With r2SCAN, we obtain for a (010)-oriented surface of Ru5Pt [Pmmn] (slab thickness = 12.9 Å) a work function of 5.19 eV.

With optB88-vdW, we obtain for MnP-type NiSi [Pnma] a formation energy of -0.43 eV/atom. In the lab, it shows a formation enthalpy of -86.1 kJ/mol (298 K).